Calculated properties

| crystal | space group | case | method | remark | result |
|---|---|---|---|---|---|
| TaTiPtAl3 | P-3m1, No. 164 | ordered, space group P-3m1, 62% unlike pairs | EAM (force field) | doubtful: it relaxed to a cell whose proportions differ from the given one's by over 8% | Voigt–Reuss–Hill shear modulus 24.12 GPa; Young's modulus (Voigt–Reuss–Hill average) 67.65 GPa; maximum zone-centre vibrational frequency of the computational cell 427.6 cm^-1; energy per atom referenced to the P63mc atomic arrangement -11.99 meV per atom; Poisson's ratio (Hill) 0.402; longitudinal wave velocity of the polycrystalline aggregate 4.201 km s⁻¹ |
| YZn4Ga2 | Cmmm, No. 65 | under 5 GPa pressure | PET-OMat-S (machine-learned potential) | - | Voigt–Reuss–Hill shear modulus 45.03 GPa; Young's modulus (Voigt–Reuss–Hill average) 117.2 GPa; Poisson's ratio (Hill) 0.301; longitudinal wave velocity of the polycrystalline aggregate 4.735 km s⁻¹; transverse acoustic velocity vT in polycrystalline form 2.527 km s⁻¹; elastic Debye temperature θD 330.3 K |
| ordered Hg0.25Zn0.75S0.5Se0.5 | R3m, No. 160 | - | MACE-MPA-0 (machine-learned potential) | - | Voigt–Reuss–Hill shear modulus 20.90 GPa; Young's modulus (Voigt–Reuss–Hill average) 55.53 GPa; stiffness matrix element C11 80.59 GPa; stiffness matrix element C12 38.96 GPa; stiffness matrix element C13 34.24 GPa; stiffness matrix element C33 112.4 GPa |
| WRu5 | P-62m, No. 189 | - | MACE-MPA-0 (machine-learned potential) | - | Voigt–Reuss–Hill shear modulus 174.7 GPa; Young's modulus (Voigt–Reuss–Hill average) 452.1 GPa; stiffness matrix element C11 613.0 GPa; stiffness matrix element C12 241.6 GPa; stiffness matrix element C13 231.0 GPa; stiffness matrix element C33 662.5 GPa |
| Hf5MoCo4 | P4/mmm, No. 123 | - | SevenNet-l3i5 (machine-learned potential) | - | Voigt–Reuss–Hill shear modulus 24.39 GPa; Young's modulus (Voigt–Reuss–Hill average) 69.68 GPa; stiffness matrix element C11 212.4 GPa; stiffness matrix element C12 140.8 GPa; stiffness matrix element C13 140.1 GPa; stiffness matrix element C33 200.2 GPa |
| MgTiZn | P4/nmm, No. 129 | - | PET-OMat-S (machine-learned potential) | - | Voigt–Reuss–Hill shear modulus 36.01 GPa; Young's modulus (Voigt–Reuss–Hill average) 90.82 GPa; stiffness matrix element C11 88.51 GPa; stiffness matrix element C12 46.36 GPa; stiffness matrix element C13 52.93 GPa; stiffness matrix element C33 89.11 GPa |
| PdCu2Li2 | R-3m, No. 166 | - | PET-OMat-S (machine-learned potential) | - | Voigt–Reuss–Hill shear modulus 23.99 GPa; Young's modulus (Voigt–Reuss–Hill average) 64.80 GPa; stiffness matrix element C11 131.4 GPa; stiffness matrix element C12 48.45 GPa; stiffness matrix element C13 35.26 GPa; stiffness matrix element C33 150.3 GPa |
| FeZnSn2O6 | R3, No. 146 | - | PET-OMat-S (machine-learned potential) | - | Voigt–Reuss–Hill shear modulus 40.07 GPa; Young's modulus (Voigt–Reuss–Hill average) 109.7 GPa; stiffness matrix element C11 255.6 GPa; stiffness matrix element C12 129.9 GPa; stiffness matrix element C13 85.53 GPa; stiffness matrix element C33 178.9 GPa |
| ordered Hg0.5Zn0.5Se0.5Te0.5 | Pmm2, No. 25 | - | PBEsol+D3(BJ)+U | - | Voigt–Reuss–Hill shear modulus 17.69 GPa; Young's modulus (Voigt–Reuss–Hill average) 48.05 GPa; Poisson's ratio (Hill) 0.358; longitudinal wave velocity of the polycrystalline aggregate 3.306 km s⁻¹; transverse acoustic velocity vT in polycrystalline form 1.556 km s⁻¹; elastic Debye temperature θD 174.1 K |
| carbon diselenide | P42/mnm, No. 136 | - | optB86b-vdW | - | Voigt–Reuss–Hill shear modulus 2.10 GPa; Young's modulus (Voigt–Reuss–Hill average) 5.66 GPa; stiffness matrix element C11 6.79 GPa; stiffness matrix element C12 5.48 GPa; stiffness matrix element C13 5.70 GPa |
| NbPt6Zn | Amm2, No. 38 | - | PET-OMat-S (machine-learned potential) | - | Voigt–Reuss–Hill shear modulus 85.52 GPa; Young's modulus (Voigt–Reuss–Hill average) 226.3 GPa; maximum zone-centre vibrational frequency of the computational cell 211.0 cm^-1; energy per atom referenced to the P4/mmm atomic arrangement 9.039 meV per atom; Poisson's ratio (Hill) 0.323; longitudinal wave velocity of the polycrystalline aggregate 4.301 km s⁻¹ |
| TaW2Mo5 | P42/mmc, No. 131 | - | EAM (force field) | - | Voigt–Reuss–Hill shear modulus 121.9 GPa; Young's modulus (Voigt–Reuss–Hill average) 319.2 GPa; maximum zone-centre vibrational frequency of the computational cell 272.4 cm^-1; energy per atom referenced to the I4/mmm atomic arrangement 4.423 meV per atom; Poisson's ratio (Hill) 0.309; longitudinal wave velocity of the polycrystalline aggregate 5.752 km s⁻¹ |
| BaPbO2 | P4/mmm | on the lattice of BaCaO2 | r2SCAN meta-GGA | - | Voigt–Reuss–Hill shear modulus 44.48 GPa; Young's modulus (Voigt–Reuss–Hill average) 118.8 GPa; stiffness matrix element C11 173.2 GPa; stiffness matrix element C12 117.7 GPa; stiffness matrix element C13 68.60 GPa |
| Pd3CuSn2Sb6 | R-3, No. 148 | - | MACE-MPA-0 (machine-learned potential) | - | Voigt–Reuss–Hill shear modulus 14.95 GPa; Young's modulus (Voigt–Reuss–Hill average) 41.89 GPa; stiffness matrix element C11 87.54 GPa; stiffness matrix element C12 58.80 GPa; stiffness matrix element C13 61.99 GPa; stiffness matrix element C33 95.62 GPa |
| TaNi2Al3 | P4/mmm, No. 123 | - | PET-OMat-S (machine-learned potential) | - | Voigt–Reuss–Hill shear modulus 75.19 GPa; Young's modulus (Voigt–Reuss–Hill average) 194.8 GPa; stiffness matrix element C11 245.2 GPa; stiffness matrix element C12 95.45 GPa; stiffness matrix element C13 138.9 GPa; stiffness matrix element C33 192.7 GPa |
| Cu2TiTe3 | P21/m, No. 11 | - | rVV10 | - | Voigt–Reuss–Hill shear modulus 14.90 GPa; Young's modulus (Voigt–Reuss–Hill average) 38.28 GPa; Poisson's ratio (Hill) 0.285 |